First-principles data

We ran DFT (r2SCAN) on alpha-SrCN$_2$ in Pnma, no. 62 (T/K = 300) and found that its phonon frequency at 50% of cumulative κ$_{lat}$ (grain size 100 nm) is 79 cm-1 and its phonon frequency at 90% of cumulative κ$_{lat}$ (grain size 100 nm) is 152 cm-1. We ran r2SCAN+rVV10 on Cu2CdGeTe2Se2 in Fmm2 (at 300 K) and found that its cubic anharmonic force as a percentage of the harmonic force at classical thermal displacements is 22, its percentage of the inverse lifetime of heat-carrying phonons due to four-phonon collisions is 17 and its percent of lattice heat conduction due to interband phonon tunneling is 2. We ran DFT (r2SCAN) on ordered In$_{0.25}$Ga$_{0.75}$N in P3m1, no. 156 and found that its k²_max (thickness-shear mode) is 2.8 %, its largest thin-film piezoelectric coefficient e$_{31}$,f is 0.68 C/m² and its maximum harvesting FOM (e$_{31}$,f)²/(ε_0ε_r) is 4.7 GPa. We ran hybrid DFT (HSE06) on Os 4f7/2 in K$_4$OsO$_6$ in R$\bar{3}$c, no. 167 and found that its core-electron binding energy (CEBE) measured from the VB top is 53.71 eV. We ran r2SCAN + spin-orbit coupling on AgCuCdGeSe$_4$ in I$\bar{4}$, no. 82 (remark: The undoped crystal's own electrons and holes change the coefficient by 10 μV/K or more up to 10¹⁸ per cm³ at 300 K, up to 10¹⁹ at 600 K and up to 10²⁰ at 900 K, and the second set's often at heavier doping and lower temperature too. Those values, of which some even have their sign reversed, hang on the gap, and on giving electrons and holes the same relaxation time. r2SCAN usually makes a gap too narrow. HSE06 gives these bands a gap of 0.76 eV) and found that its intrinsic Seebeck coefficient at 300 K with DOS scattering is -158 μV K⁻¹, its intrinsic Seebeck coefficient at 600 K with DOS scattering is -79 μV K⁻¹ and its intrinsic Seebeck coefficient at 900 K with DOS scattering is -57 μV K⁻¹. We ran r2SCAN+rVV10 on KLaSiS$_4$ in P2$_1$/m, no. 11 and found that its computed minimum direct band gap is 3.04 eV. When n-type conduction in Ba$_2$La$_2$ZnW$_2$O$_{12}$ in R$\bar{3}$, no. 148 is calculated with r2SCAN + spin-orbit coupling (remark: The electrons are so heavy that they may hop rather than move in bands, which the calculation assumes), the maximum power factor divided by relaxation time at 300 K is 12 ×10¹⁰ W/(m K² s), the maximum power factor divided by relaxation time at 600 K is 10 ×10¹⁰ W/(m K² s) and the maximum power factor divided by relaxation time at 900 K is 8.8 ×10¹⁰ W/(m K² s). We ran DFT (r2SCAN) on RuSi$_2$ in Cmce, no. 64 and found that its largest phonon frequency in the Brillouin zone is 477 cm-1, its first moment of the normalized phonon density of states is 302 cm-1, its first-moment Debye temperature is 579 K, its maximum phonon gap is 0 cm-1, its ZPE is 56.1 meV atom⁻¹ and its c$_v$ at 298 K is 0.396 J/(g K). When holes in BaCaAs2O7 in P-1 is calculated with HSE06 + spin-orbit coupling (remark: The holes are so heavy that they may hop rather than move in bands, which the calculation assumes), the Seebeck coefficient S at T = 300 K and doping concentration 1e+18 cm⁻³ is 747 μV K⁻¹, the Seebeck coefficient S at T = 300 K and doping concentration 1e+19 cm⁻³ is 549 μV K⁻¹, the Seebeck coefficient S at T = 300 K and doping concentration 1e+20 cm⁻³ is 351 μV K⁻¹ and the Seebeck coefficient S at T = 300 K and doping concentration 1e+21 cm⁻³ is 157 μV K⁻¹. We ran PBEsol + spin-orbit coupling on Zr2CSb in P63/mmc and found that its electrical resistivity along the a axis at 300 K is 20 μΩ cm and its c-axis resistivity at 300 K is 33 μΩ cm. When n-type conduction in K$_2$PbBe$_2$F$_8$ in R$\bar{3}$m, no. 166 is calculated with r2SCAN + spin-orbit coupling, the maximum power factor divided by relaxation time at 300 K is 10 ×10¹⁰ W/(m K² s), the maximum power factor divided by relaxation time at 600 K is 9.2 ×10¹⁰ W/(m K² s) and the maximum power factor divided by relaxation time at 900 K is 7.1 ×10¹⁰ W/(m K² s). We ran r2SCAN + spin-orbit coupling on Ca$_3$Al$_2$Si$_2$ in Immm, no. 71 (remark: The undoped crystal's own electrons and holes change the coefficient by 10 μV/K or more up to 10²¹ per cm³ at 300 K, up to 10²¹ at 600 K and up to 10²¹ at 900 K, and the second set's often at heavier doping and lower temperature too. Those values, of which some even have their sign reversed, hang on the overlap, and on giving electrons and holes the same relaxation time. r2SCAN can close a real gap. HSE06 gives these bands no gap) and found that its thermopower S (undoped, T = 300 K) is 0 μV K⁻¹, its thermopower S (undoped, T = 600 K) is -2 μV K⁻¹ and its thermopower S (undoped, T = 900 K) is -4 μV K⁻¹.